{"compound": "ordered InTe0.25Se0.25S0.5", "space_group": "P3m1, No. 156", "method": "DFT (LDA)", "ΔH_mix relative to In2SeS (P3m1) and In2TeS (P3m1) [meV per atom]": 4.787}